Computed values

formula & case & method & remark & result \\
\hline
4H-silicon carbide & oxygen-sulfur pair (O_{i}–S_{C}), 4H, q = 0, C site (4 × Si at 1.89 Å) & DFT (r2SCAN) & such values missed their lab check; the frozen core may make Si's shifts 10 to 20% too large & initial-state Si 2p binding-energy shift from the perfect crystal (mean over 2 atoms 1.7 Å from the defect's centre) 0.38 eV; initial-state Si 2p binding-energy shift from the perfect crystal (one atom 2.7 Å from the defect's centre) -0.11 eV; initial-state Si 2p binding-energy shift from the perfect crystal (one atom 2.8 Å from the defect's centre, the lower in value of 2 sorts there) 0.23 eV; initial-state Si 2p binding-energy shift from the perfect crystal (one atom 2.8 Å from the defect's centre, the higher in value of 2 sorts there) 0.64 eV; initial-state Si 2p binding-energy shift from the perfect crystal (one atom 2.9 Å from the defect's centre) 0.50 eV; initial-state Si 2p binding-energy shift from the perfect crystal (mean over 2 atoms 3.7 Å from the defect's centre) -0.03 eV \\
a-InGaZnO (In:Ga:Zn = 3:2:1) & Ga atom (bonded to 4 O; 2.70 Å from the defect) at interstitial H (charge -1; as a hydroxyl; nearest metals Ga at 2.3 Å, Zn at 2.6 Å, In at 2.7 Å, Ga at 2.7 Å and Ga at 3.0 Å) & DFT (r2SCAN) & not checked against measurements; a learned potential made the glass; it may ionize in a larger cell; metals trap two of the electrons, and in HSE06 such forms are almost never as stable as charge +1; without the cell's charged background, about 0.2 eV higher per unit of positive charge; with the core hole its sign may differ & initial-state Ga 1s binding-energy shift (relative to its element's mean in the defect-free film) 0.14 eV; initial-state Ga 1s binding-energy shift (relative to the same atom without the defect) 0.29 eV \\